First-principles data

According to PBEsol on r2SCAN geometries, the point defect Ga_i in hexagonal VN (P-6m2) (remark: not checked against measurements) has a solution energy of Ga relative to bulk Ga of 10.74 eV.